Computed values

Sc2Rh3In (P-3m1) by r²SCAN => spin polarization of the current (negative for minority spin) 0.00 %, smallest principal plasma frequency 2.07 eV, free-carrier plasma frequency along the direction where it is highest 2.17 eV, ρλ figure of merit 45.7 10⁻¹⁶ Ω m², ρλ along the best axis 43.9 10⁻¹⁶ Ω m², resistivity × electron MFP, worst axis 49.8 10⁻¹⁶ Ω m²